Calculated properties

LAK with a full core hole on r2SCAN geometries predicts that an O atom (neighbours Ga at 1.80 Å (which has 4 O), Zn at 1.92 Å (4 O), Zn at 1.92 Å (4 O)) in amorphous InGaZnO4 of low density (5.24 g/cm³) (defect-free, quenched sample 8, 1 eV broadening, energy scale calibrated to ZnO's measured peak) (remark: such values missed their lab check; a learned potential made the glass) has an oxygen K-edge photoabsorption onset (defined by σ reaching 0.25 Mb) of 532.06 eV, a normalized first moment of the O K-edge XAS spectrum over 528–548 eV of 538.77 eV, an energy of the 1st of 4 peaks in the oxygen K-edge X-ray absorption spectrum of 533.7 eV, an O K-edge XAS peak position (peak 2 of 4) of 535.8 eV, an O K-edge photoabsorption peak location (no. 3 of 4) of 539.2 eV and an energy position of peak 4 of 4 in the O K-edge X-ray absorption near-edge structure of 542.3 eV.
r2SCAN with a full core hole predicts that an O atom (neighbours Zn at 1.96 Å (which has 4 O), Zn at 2.05 Å (4 O), Zn at 2.09 Å (4 O), In at 2.16 Å (6 O)) in amorphous indium zinc oxide with an atomic In:Zn ratio of 1:3 (quenched, defect-free, sample ID 6, 1 eV broadening applied, energy calibrant: measured ZnO peak) (remark: such values missed their lab check; a learned potential made the glass) has an oxygen K-edge photoabsorption onset (defined by σ reaching 0.25 Mb) of 531.81 eV, a normalized first moment of the O K-edge XAS spectrum over 528–548 eV of 538.43 eV, an energy of the 1st of 3 peaks in the oxygen K-edge X-ray absorption spectrum of 534.9 eV, an O K-edge XAS peak position (peak 2 of 3) of 538.9 eV and an O K-edge photoabsorption peak location (no. 3 of 3) of 542.7 eV.
LAK with a full core hole on r2SCAN geometries gives an O atom (neighbours Ga at 1.82 Å (which has 4 O), Ga at 1.90 Å (5 O), Ga at 1.92 Å (5 O)) in amorphous In-Ga oxide (In:Ga = 1:5) (defect-free, quenched sample 8, 1 eV broadening, energy scale calibrated to ZnO's measured peak) (remark: such values missed their lab check; a learned potential made the glass) an oxygen K-edge photoabsorption onset (defined by σ reaching 0.25 Mb) of 532.77 eV, a normalized first moment of the O K-edge XAS spectrum over 528–548 eV of 539.13 eV, an energy of the 1st of 2 peaks in the oxygen K-edge X-ray absorption spectrum of 534.8 eV and an O K-edge XAS peak position (peak 2 of 2) of 538.2 eV.
r2SCAN with a full core hole gives the mean spectrum of 8 random O atoms in non-crystalline In–Ga–Zn oxide with [In]:[Ga]:[Zn] = 1:4:1 (quenched, defect-free, sample ID 8, 1 eV broadening applied, energy calibrant: measured ZnO peak) (remark: such values missed their lab check; a learned potential made the glass) an oxygen K-edge photoabsorption onset (defined by σ reaching 0.25 Mb) of 532.60 eV, a normalized first moment of the O K-edge XAS spectrum over 528–548 eV of 538.74 eV, an energy of the 1st of 2 peaks in the oxygen K-edge X-ray absorption spectrum of 534.8 eV and an O K-edge XAS peak position (peak 2 of 2) of 538.2 eV.
r2SCAN with half a core hole predicts that an O atom (neighbours Ga at 1.89 Å (which has 4 O), Ga at 1.89 Å (4 O), In at 2.27 Å (5 O), In at 2.47 Å (6 O)) in amorphous indium gallium oxide with an atomic In:Ga ratio of 2:1 (quenched, defect-free, sample ID 1, 1 eV broadening applied, energy calibrant: measured ZnO peak) (remark: such values missed their lab check; a learned potential made the glass) has an oxygen K-edge photoabsorption onset (defined by σ reaching 0.25 Mb) of 532.83 eV, a normalized first moment of the O K-edge XAS spectrum over 528–548 eV of 538.50 eV, an energy of the 1st of 3 peaks in the oxygen K-edge X-ray absorption spectrum of 534.8 eV, an O K-edge XAS peak position (peak 2 of 3) of 536.7 eV and an O K-edge photoabsorption peak location (no. 3 of 3) of 544.3 eV.
r2SCAN with half a core hole predicts that the mean spectrum of 8 random O atoms in amorphous In-Zn oxide (In:Zn = 1:5) (defect-free, quenched sample 5, 1 eV broadening, energy scale calibrated to ZnO's measured peak) (remark: such values missed their lab check; a learned potential made the glass) has an oxygen K-edge photoabsorption onset (defined by σ reaching 0.25 Mb) of 531.71 eV, a normalized first moment of the O K-edge XAS spectrum over 528–548 eV of 538.72 eV and a X-ray energy at which the O K-edge absorption has its only peak of 537.5 eV.
LAK with a full core hole on r2SCAN geometries predicts that an O atom (neighbours Ga at 2.09 Å (which has 5 O), In at 2.12 Å (5 O), In at 2.13 Å (6 O), In at 2.24 Å (6 O)) in non-crystalline In–Ga–Zn oxide with [In]:[Ga]:[Zn] = 3:2:1 (quenched, defect-free, sample ID 4, 1 eV broadening applied, energy calibrant: measured ZnO peak) (remark: such values missed their lab check; a learned potential made the glass) has an oxygen K-edge photoabsorption onset (defined by σ reaching 0.25 Mb) of 531.78 eV, a normalized first moment of the O K-edge XAS spectrum over 528–548 eV of 538.44 eV, an energy of the 1st of 2 peaks in the oxygen K-edge X-ray absorption spectrum of 533.5 eV and an O K-edge XAS peak position (peak 2 of 2) of 539.5 eV.
LAK with a full core hole on r2SCAN geometries predicts that a random O atom in amorphous In-Ga-Zn oxide (In:Ga:Zn = 2:3:1) (defect-free) (remark: such values missed their lab check; a learned potential made the glass) has a photon energy at which the O K-edge absorption cross-section rises to 0.25 Mb (mean of the 4 sites where the absorber is bonded to 3 Ga, 1 eV broadening, calibrated on the experimental ZnO peak) of 533.07 eV, a site-averaged oxygen K-edge X-ray absorption onset for the 9 atoms bound to 2 indium and 1 gallium (taken at 0.25 Mb after 1 eV broadening and calibration to the experimental peak of ZnO) of 531.86 eV, a site-averaged oxygen K-edge X-ray absorption onset for the 3 atoms bound to 2 indium and 2 gallium (taken at 0.25 Mb after 1 eV broadening and calibration to the experimental peak of ZnO) of 532.27 eV, an O K-edge onset for O bonded to 2 In + 1 Ga + 1 Zn (σ = 0.25 Mb, 1 eV broadening, calibrated to expt. ZnO peak, avg. of 6 sites) of 531.93 eV, a site-averaged oxygen K-edge X-ray absorption onset for the 13 atoms bound to 1 indium and 2 gallium (taken at 0.25 Mb after 1 eV broadening and calibration to the experimental peak of ZnO) of 532.30 eV and an O K-edge onset for O bonded to 1 In + 2 Ga + 1 Zn (σ = 0.25 Mb, 1 eV broadening, calibrated to expt. ZnO peak, avg. of 4 sites) of 532.57 eV.
LAK with a full core hole on r2SCAN geometries gives an O atom (of a hydroxyl; neighbours Zn at 1.91 Å (which has 4 O), Zn at 1.96 Å (4 O); H at 0.984 Å; 0.98 Å from the defect) at interstitial H (charge +1; as a hydroxyl; nearest metals Zn at 2.3 Å, Zn at 2.4 Å, Ga at 2.5 Å, Zn at 2.8 Å and Zn at 3.0 Å) in amorphous gallium zinc oxide with an atomic Ga:Zn ratio of 1:2 (spectrum broadened by 1 eV, photon energies calibrated using the experimental ZnO peak) (remark: such values missed their lab check; a learned potential made the glass) an oxygen K-edge photoabsorption onset (defined by σ reaching 0.25 Mb) of 533.32 eV, a normalized first moment of the O K-edge XAS spectrum over 528–548 eV of 539.47 eV, an energy of the 1st of 3 peaks in the oxygen K-edge X-ray absorption spectrum of 535.9 eV, an O K-edge XAS peak position (peak 2 of 3) of 538.3 eV and an O K-edge photoabsorption peak location (no. 3 of 3) of 545.3 eV.
r2SCAN with a full core hole predicts that an O atom (neighbours Zn at 1.96 Å (which has 5 O), In at 2.12 Å (6 O), In at 2.17 Å (6 O), In at 2.42 Å (6 O)) in amorphous indium zinc oxide with an atomic In:Zn ratio of 2:1 (quenched, defect-free, sample ID 8, 1 eV broadening applied, energy calibrant: measured ZnO peak) (remark: such values missed their lab check; a learned potential made the glass) has an oxygen K-edge photoabsorption onset (defined by σ reaching 0.25 Mb) of 531.39 eV, a normalized first moment of the O K-edge XAS spectrum over 528–548 eV of 538.47 eV, an energy of the 1st of 4 peaks in the oxygen K-edge X-ray absorption spectrum of 533.2 eV, an O K-edge XAS peak position (peak 2 of 4) of 535.8 eV, an O K-edge photoabsorption peak location (no. 3 of 4) of 539.9 eV and an energy position of peak 4 of 4 in the O K-edge X-ray absorption near-edge structure of 544.4 eV.
r2SCAN with a full core hole gives an O atom (neighbours In at 2.09 Å (which has 5 O), In at 2.11 Å (5 O), In at 2.35 Å (6 O), In at 2.39 Å (6 O)) in amorphous indium zinc oxide with an atomic In:Zn ratio of 5:1 (quenched, defect-free, sample ID 2, 1 eV broadening applied, energy calibrant: measured ZnO peak) (remark: such values missed their lab check; a learned potential made the glass) an oxygen K-edge photoabsorption onset (defined by σ reaching 0.25 Mb) of 531.72 eV, a normalized first moment of the O K-edge XAS spectrum over 528–548 eV of 537.99 eV, an energy of the 1st of 2 peaks in the oxygen K-edge X-ray absorption spectrum of 533.4 eV and an O K-edge XAS peak position (peak 2 of 2) of 536.3 eV.
r2SCAN with half a core hole predicts that an O atom (neighbours Ga at 1.85 Å (which has 4 O), Ga at 1.86 Å (5 O), Zn at 2.01 Å (5 O)) in amorphous gallium zinc oxide with an atomic Ga:Zn ratio of 5:1 (no defects, quench no. 1, restructured to lower energy, spectral broadening 1 eV, energy calibration based on the experimental peak position of ZnO) (remark: such values missed their lab check; a learned potential made the glass) has an oxygen K-edge photoabsorption onset (defined by σ reaching 0.25 Mb) of 532.72 eV, a normalized first moment of the O K-edge XAS spectrum over 528–548 eV of 539.16 eV, an energy of the 1st of 3 peaks in the oxygen K-edge X-ray absorption spectrum of 534.6 eV, an O K-edge XAS peak position (peak 2 of 3) of 538.9 eV and an O K-edge photoabsorption peak location (no. 3 of 3) of 542.8 eV.